Calculated properties

MoAs₁₄O₂₄ (space group P1) by G₀W₀@r2SCAN => electrons' onset of fast impact ionisation by G0W0 9.34 eV, calculated band gap by G0W0, as the ionisation rates use it 6.10 eV, holes' onset of fast impact ionisation by G0W0 9.2 eV, lifetime of electrons 15 eV above the conduction bottom by G0W0 1.40 fs
Zn2GeS4 (space group I-4) by r2SCAN => bulk modulus 51 GPa
TiSn₉O₂₀ (space group C2/m) by HSE06 with independent particles, at long wavelengths => long-wave birefringence by independent particles on HSE06's bands 0.100, long-wave refractive index by independent particles on HSE06's bands 1.95
NaSi₂N₃ (space group Cmc2₁), gap: G0W0 by MPB, on r2SCAN+rVV10 with the gap of G₀W₀@r2SCAN => shortest wavelength at which a waveguide's dispersion is anomalous 536 nm
SrW₂O₆ (space group C2/m) by r2SCANh, of the electrons alone, at long wavelengths => birefringence 0.639, refractive index 2.109
NiRh₂Zn₃ (space group P4/mmm) by r2SCAN => density 10.01 g/cm³, energy above competing phases 6 meV/atom, cohesive energy 3.71 eV/atom, states at Fermi level 0.42 per eV per atom
Ti₂MoPb (space group P4/mmm) by the bands' velocities (r2SCAN, with PBEsol's spin-orbit correction) => plasma energy in r2SCAN, with any correction for spin-orbit coupling 3.10 eV
chalcopyrite LiAlTe₂ by r2SCAN => lattice thermal conductivity along a at 300 K by the Boltzmann equation in r2SCAN 6.45 W/(m K), lattice thermal conductivity along b at 300 K by the Boltzmann equation in r2SCAN 6.45 W/(m K), lattice thermal conductivity along c at 300 K by the Boltzmann equation in r2SCAN 8.63 W/(m K), free path beyond which half of the heat is carried at 300 K by the Boltzmann equation in r2SCAN 117.9 nm, mean lattice thermal conductivity with one isotope of each element at 300 K by the Boltzmann equation in r2SCAN 7.49 W/(m K), share of the heat-carrying phonons' scattering that is by four-phonon collisions at 300 K by the Boltzmann equation in r2SCAN 14.1 %